{"compound": "bare W(110)", "system": "(diethylamino)trimethylsilane adsorbed, 1.13 nm² cell", "method": "transition-state theory on rev-vdW-DF2//r²SCAN+rVV10", "remark": "this method missed its lab check on desorption", "Arrhenius activation energy of molecular desorption at 250 °C [eV]": 0.88, "log10(k_des/s⁻¹) for molecular desorption at 150 °C": 8.5, "log10(k_des/s⁻¹) for molecular desorption at 250 °C": 10.5, "log10(k_des/s⁻¹) for molecular desorption at 350 °C": 11.9, "log10(k_des/s⁻¹) for molecular desorption at 450 °C": 12.8}
{"compound": "Pt_Ta in TaSi2(10-12) (Si-terminated, site depth 3.3 Å)", "method": "RPBE on rescaled rev-vdW-DF2 geometries", "remark": "the same calculation in rev-vdW-DF2 missed its lab check on pure metals", "reaction energy ΔE for host + Pt(s) → Pt-substituted host + Ta(s) [eV]": 1.15, "E_seg (vs. equivalent site 4.2 Å deep, negative when this site is preferred) [eV]": -0.45}
{"compound": "non-crystalline SiO2 with 4.1 surface OH per nm²", "system": "reaction O-H* + O-GaMe2* → (O)2GaMe* + CH4 (later ligand exchange; following O-H* + GaMe3 → O-GaMe2* + CH4; the grafted Ga is bonded to one O and one OH of the surface), 1.45 nm² surface cell", "method": "transition-state theory on HSE06-D3(BJ)//r²SCAN+rVV10", "remark": "r2SCAN+rVV10 missed its lab check on barriers; one patch of a glass that a learned potential made", "log10 of the rate constant in s⁻¹ at 100 °C": -3.1, "log10 of the rate constant in s⁻¹ at 200 °C": 0.2, "log10 of the rate constant in s⁻¹ at 300 °C": 2.5, "log10 of the rate constant in s⁻¹ at 400 °C": 4.0}
{"compound": "MoSi2", "space_group": "I4/mmm", "system": "free-standing 1.26 nm diameter [110] nanowire, 42 atoms per repeat, as Mo14Si28, 300 K, current along the wire", "method": "RPBE on rescaled r²SCAN geometries", "remark": "not checked against measurements; functionals differ widely on its moments; its moments gain little, and may vanish with more k-points", "ballistic conductance G with a rigid -0.2 eV shift of the Fermi level [G₀]": 2.57, "ballistic conductance G with a rigid -0.1 eV shift of the Fermi level [G₀]": 2.65, "ballistic conductance G with a rigid +0.1 eV shift of the Fermi level [G₀]": 3.73, "ballistic conductance G with a rigid +0.2 eV shift of the Fermi level [G₀]": 3.90}
{"compound": "interstitial B inside the layer in free-standing monolayer 2H-WSe2", "method": "rev-vdW-DF2", "charge state with the lowest formation energy at midgap EF [e]": 0.00}
{"compound": "a shorted capacitor of tetragonal (P4mm) BaTiO3 (001) between Rh(001) electrodes", "system": "16 cation planes thick, ending in TiO2 below and BaO above, fcc Rh strained to fit the film, abrupt single-domain model, polarized toward the top interface, reached by spontaneous reversal from the opposite polarity", "method": "TASK on r²SCAN+rVV10 geometries", "remark": "the same calculation in HSE06 missed its lab check", "electron barrier height for polarization directed away from the interface [eV]": 0.63, "n-type SBH (polarization into the interface) [eV]": 0.91, "hole SBH at the interface on the tail side of the polarization vector [eV]": 2.00, "Schottky barrier for holes ΦBp (P toward the contact) [eV]": 1.72}
{"compound": "an isolated pair of neutral Al atoms", "system": "lowest electronic state found", "method": "scalar-relativistic r²SCAN", "energy of the next electron configuration found above the lowest at 0.6 Å separation [eV]": 0.59, "energy of the next electron configuration found above the lowest at 0.7 Å separation [eV]": 0.30, "energy of the next electron configuration found above the lowest at 0.8 Å separation [eV]": 0.69, "energy of the next electron configuration found above the lowest at 0.9 Å separation [eV]": 0.71, "energy of the next electron configuration found above the lowest at 1 Å separation [eV]": 0.56, "energy of the next electron configuration found above the lowest at 1.1 Å separation [eV]": 0.41}
{"compound": "gas-phase ion-pair formation e⁻ + AlCl2(NMe3) → AlCl2⁻ + NMe3⁺ + e⁻", "method": "CCSD(T)//ωB97X-D3(BJ)", "remark": "not checked against measurements", "0 K thermochemical limit for the reaction [eV]": 6.95}
{"compound": "Ru(10-10) with one Ru atom 4.6 Å below the surface replaced by B", "method": "rev-vdW-DF2", "B z-coordinate relative to the top atoms of the clean slab (positive towards vacuum) [Å]": -5.16, "off-site displacement of B [Å]": 0.64, "closest boron–ruthenium contact distance [Å]": 2.25, "Bader charge on B [e]": -0.09, "maximum displacement of the host atoms [Å]": 0.07}
{"compound": "amorphous Si3N4 with 4.3 NH2 and 4.3 NH per nm²", "system": "C atom (bonded to H, O and 2 C) of intact adsorbed AlMe2(OiPr), coverage 0.86 per nm²", "method": "r²SCAN ΔSCF on r²SCAN+rVV10 geometries", "remark": "its lab check passed, but had no case like this; one small patch, and a learned potential made the glass; the surface is metastable, as it has a lower form", "BE(C 1s) relative to E_vac of the surface prior to adsorption (single-line experimental calibration) [eV]": 290.18}
{"compound": "a free-standing (110) film of 4 cation layers cut from rutile (P42/mnm) TiO2", "system": "bare", "method": "HSE06 on r²SCAN+rVV10 geometries", "remark": "not checked against measurements; the k-mesh can miss a band edge", "E_vac − E_VBM averaged over both surfaces [eV]": 8.46, "electron affinity averaged over both surfaces [eV]": 4.81, "calculated band-gap energy (counting any surface states) [eV]": 3.6}
{"compound": "the gas-phase dissociation ReO(NMe2)⁻ → Re(NMe2) + O⁻", "method": "ωB97M-V//ωB97X-D3(BJ)", "remark": "not checked against measurements", "E_diss at 0 K [eV]": 6.51}
{"compound": "Al1 Rh1", "space_group": "Pm-3m", "system": "suspended (111)-oriented film, 1.8 nm in thickness,, conduction along [10-1] at 300 K, 21 layers of atoms, each face ending in aluminum", "method": "PBEsol + non-self-consistent spin-orbit coupling on rescaled r²SCAN geometries", "remark": "not checked against measurements", "ballistic conductance per unit width [G₀/nm]": 10.6, "ballistic electrical conductance divided by cross-section area [×10¹⁵ S/m²]": 0.455, "ballistic conductance per unit area normalised by its bulk value": 1.08, "(σ/τ)/(σ/τ)_bulk at equal constant τ": 0.792}
{"compound": "isolated neutral Au–Hg atom pair", "system": "minimum-energy electronic state among those found", "method": "scalar-relativistic r²SCAN", "HOMO energy at 1.6 Å [eV]": -4.09, "HOMO energy at 1.8 Å [eV]": -4.62, "HOMO energy at 2 Å [eV]": -4.93, "HOMO energy at 2.2 Å [eV]": -5.14, "HOMO energy at 2.4 Å [eV]": -5.30, "HOMO energy at 2.6 Å [eV]": -5.42}
{"compound": "an extra Ni atom in amorphous Al2O3", "system": "charge 0, mean over cells", "method": "PBEsol on r²SCAN geometries", "remark": "not checked against measurements; a learned potential made the glass", "diffusion barrier for 10 Å of travel starting at the global-minimum site [eV]": 1.95}
{"compound": "gas-phase ligand exchange SiH2I2 + SiH2Cl2 → SiH2ClI + SiH2ClI", "method": "PBE0-D3(BJ)//ωB97X-D3(BJ)", "remark": "not checked against measurements", "reaction enthalpy ΔHr (298 K) [kJ mol⁻¹]": 3.5}
{"compound": "nitrogen incorporated in place of oxygen in a low-density amorphous InGaZnO4 network (mass density 5.53 g/cm³)", "system": "at an O site originally bonded to Zn at 2.07 Å, In at 2.09 Å, In at 2.15 Å, Zn at 2.17 Å, Fermi level at the conduction band minimum, against ½N2 and ½O2", "method": "DD-PBE0", "remark": "a learned potential made the glass; not checked against measurements, and a related check on crystals missed; one site in one model", "formation energy at charge +1 [eV]": 6.30, "formation energy at charge -1 [eV]": 3.59}
{"compound": "pseudomorphic Ni on clean TiC(100)", "method": "DFT (PBEsol)", "remark": "the same calculation in r2SCAN+rVV10 missed its lab check on wetting", "ΔE per atom for adding monolayer 1 from unstrained bulk metal (< 0 for wetting) [eV]": 0.81, "incremental formation energy per atom of layer 2 vs. unstrained bulk metal [eV]": 0.07, "incremental formation energy per atom of layer 3 vs. unstrained bulk metal [eV]": 0.02, "difference in surface energy between the 1 ML-covered and clean substrate, film atoms referenced to the bulk metal [J/m^2]": 1.39, "average energy per atom to desorb the whole first monolayer as free atoms [eV]": 4.65}
{"compound": "tausonite (SrTiO3)", "system": "interstitial Cl", "method": "hybrid DFT (HSE06)", "remark": "a lower state may be missing; the guest may have taken a host atom's site; this method missed its lab check", "max. stable charge state q [e]": 1, "lowest thermodynamically stable charge state [e]": -1}
{"compound": "polar orthorhombic (Pca21) Hf0.5Zr0.5O2 with Mn on 3.12% of the cation sites and compensating vacancies on 1.56% of the O sites", "system": "stress-free, one quasi-random Zr16Hf15MnO63 cell", "method": "hybrid DFT (HSE06)", "⟨ε^S⟩, static relative permittivity": 22.7, "static dielectric constant along the long a axis at fixed strain": 19.6, "constant-strain static dielectric constant, b-axis component": 24.0, "static relative permittivity εr along the polar c-axis at constant strain": 24.3}
{"compound": "Co1 Si2", "space_group": "Fm-3m", "system": "fluorite structure, uniaxial compression along [110], other stress components relaxed", "method": "DFT (r2SCAN)", "remark": "past the first instability in r2SCAN", "smallest eigenvalue ρv² of the acoustic tensor under 6% compressive strain [GPa]": 27.3, "smallest eigenvalue ρv² of the acoustic tensor under 10% compressive strain [GPa]": 32.4, "smallest eigenvalue ρv² of the acoustic tensor under 13% compressive strain [GPa]": 32.3, "smallest eigenvalue ρv² of the acoustic tensor under 20% compressive strain [GPa]": 23.8}
{"compound": "MoBr* → Mo* + Br* on Si-terminated Mo5Si3(110)", "method": "harmonic transition-state theory on r²SCAN+rVV10//rev-vdW-DF2", "remark": "the same calculation in rev-vdW-DF2 missed its lab check on barriers; the barrier may be too low, as DFT didn't follow the whole path", "base-10 logarithm of the forward reaction rate constant in s⁻¹ at 200 °C": -2.3, "base-10 logarithm of the forward reaction rate constant in s⁻¹ at 300 °C": 0.3, "base-10 logarithm of the forward reaction rate constant in s⁻¹ at 400 °C": 2.2, "log10 of the reverse reaction rate per site in s⁻¹ at unit coverages and 300 °C": 5.2}
{"compound": "the Σ61 (11 1 0)[001] symmetric tilt grain boundary in bcc Mo", "method": "RPBE", "remark": "not checked against measurements; may depend on the cell's size", "work of separation (W_sep) [J/m^2]": 4.84}
{"compound": "gas-phase dissociative ionization e⁻ + WF6(SMe2) → WF5(SMe2)⁺ + F + 2 e⁻", "method": "B2GP-PLYP-D3(BJ)//ωB97X-D3(BJ)", "remark": "not checked against measurements", "0 K thermochemical limit for the reaction [eV]": 11.69}
{"compound": "Y,Sc-codoped polar orthorhombic (Pca2_1) Hf0.5Zr0.5O2 with Y on 6.25% and Sc on 6.25% of the cation sites and compensating vacancies on 3.12% of the O sites", "system": "unstressed, one Hf14Zr14Y2Sc2O62 special quasi-random structure, single-domain, long axis labelled 1, positive 3 along the polarization relative to the fluorite parent phase", "method": "r²SCAN+rVV10", "remark": "the polar phase is strongly distorted", "clamped-ion elastic stiffness constant c33 [GPa]": 457}
{"compound": "hydroxylated monoclinic HfO2(-111) surface with terminal and bridging OH densities of 2.3 and 2.3 nm⁻², respectively", "system": "reaction O-Hf(NMe2)3* → O-Hf(NMe2)(NMeCH2)* + HNMe2 (hydrogen transfer between ligands; following O-H* + Hf(NMe2)4 → O-Hf(NMe2)3* + HNMe2; the grafted Hf is bonded to two O of the surface), 1.31 nm² surface cell", "method": "HSE06-D3(BJ)//r²SCAN+rVV10", "remark": "not checked against measurements", "activation barrier [eV]": 1.63, "reverse barrier from the adsorbed products [eV]": 0.58, "max(Ej − Ei) over all states i and later states j of the reaction path, including the desorbed state [eV]": 2.31}
{"compound": "diamond cubic Si", "space_group": "Fd-3m", "system": "Pd on Si's site, charge 0, atom: Si with 3 Si at 2.30 to 2.39 Å and 1 Pd at 2.34 Å, 2.3 Å from the defect", "method": "PBEsol ΔSCF on r²SCAN geometries", "remark": "such values missed their lab check; the ground state's spin is unsure; one k-point can split like atoms by about 0.3 eV; the frozen core may make Si's shifts 10 to 20% too large", "ΔEB(Si 2p) relative to the perfect crystal [eV]": -0.61}
{"compound": "the gas-phase dissociative ionization e⁻ + CHI3 → CHI2 + I⁺ + 2 e⁻", "method": "ωB97M-V//ωB97X-D3(BJ)", "0 K thermochemical limit for the reaction [eV]": 12.17}
{"compound": "OH over Ir(111) partly covered by a (2×2) O adlayer of one-quarter monolayer in fcc threefold hollows", "system": "intact molecule, surface coverage 0.98 nm^-2", "method": "RPBE", "remark": "not checked against measurements", "adsorption energy, defined as E(adsorbate/surface) − E(surface) − E(free adsorbate) [eV]": -2.37}
{"compound": "the gas-phase ion-pair formation e⁻ + Co(CO)(NO)(SMe2) → Co(CO)(SMe2)⁺ + NO⁻ + e⁻", "method": "r²SCAN-D4//ωB97X-D3(BJ)", "remark": "not checked against measurements", "0 K thermochemical limit for the reaction [eV]": 8.33}
{"compound": "wurtzite Al0.83Sc0.17N containing 12.5 at.% indium relative to total cations", "system": "σ = 0, single SQS configuration, Al34Sc8In6N48", "method": "hybrid DFT (HSE06)", "remark": "the same calculation in r2SCAN+rVV10 missed its lab check", "εxx^∞ (x ⊥ c)": 4.68, "ion-clamped dielectric constant parallel to c": 4.88}
{"compound": "wurtzite-type GaN with zinc substituted on 16.7% and titanium on 16.7% of the cation sites", "system": "σ = 0, single SQS configuration, Ga32Zn8Ti8N48", "method": "DFT (PBEsol)", "remark": "not checked against measurements", "electromechanical coupling factor kt² [%]": 2.4}